First-principles data

SbAsSe3 (space group P21/c) by r2SCAN+rVV10 -> average volume per atom 27.5 Å³ per atom
Ca6N3I2F (space group P-3m1) by r²SCAN -> average volume per atom 20.1 Å³ per atom